LAK on r²SCAN geometries predicts that a Ga atom (bonded to 4 O; 3.75 Å from the defect) at an O vacancy with one H 3.2 Å away (charge -1; as H on metal; the missing O was bonded to 3 Ga; the metals nearest to the vacant site are Ga at 1.6 Å, In at 1.8 Å, Ga at 2.1 Å, Ga at 3.1 Å and Ga at 3.4 Å) in amorphous InGaO_x (In/Ga = 1/5) (remark: such values missed their lab check; a learned potential made the glass; metals trap two of the electrons, and in HSE06 such forms are almost never as stable as charge +1; the sign means little, as η is near 1) has a quadrupole coupling C_Q of ⁷¹Ga of 17.6 MHz.
HSE06 on r²SCAN geometries gives a Ga atom (bonded to 5 O at 1.84 to 2.11 Å) in am-Ga2O3 (defect-free, quenched sample 7) (remark: such values missed their lab check; a learned potential made the glass) a quadrupole coupling C_Q of ⁷¹Ga of -29.7 MHz.
HSE06 on r²SCAN geometries gives a Ga atom (bonded to 4 O at 1.81 to 1.88 Å) in amorphous GaZnO_x (Ga/Zn = 1/1) (defect-free, quenched sample 3) (remark: such values missed their lab check; a learned potential made the glass) a quadrupole coupling C_Q of ⁷¹Ga of -7.0 MHz.
HSE06 on r²SCAN geometries predicts that a Ga atom (bonded to 4 O; to 5 O without the defect; 2.66 Å from the defect) at an O vacancy holding two H (charge +2; as one H on metal and a hydroxyl; the missing O was bonded to 1 In, 2 Ga and 1 Zn; nearest metals Ga at 1.7 Å, Zn at 2.0 Å, In at 2.2 Å, Ga at 2.9 Å and In at 3.8 Å) in amorphous multicomponent oxide with In, Ga and Zn cations in a mole ratio of 2:1:1 (remark: such values missed their lab check; a learned potential made the glass) has a quadrupole coupling C_Q of ⁷¹Ga of -30.0 MHz.